DFT results

Task: estimate the HISS result for a Ga dangling bond (backed by three N) with Ge in place of the Ga near the interface of SiO2 on the polar faces of GaN (0.7 Å into the GaN from interface 1, the Ga face, (0001), of GaN against SiO2) (remark: one site in one model; a hybrid's energy for a metal is a doubtful reference; not checked against measurements).
Answer: passivation reaction energy (negative if exothermic) exchanging atoms with Ge and α-Ga (Fermi level at mid-gap of GaN) 1.3 eV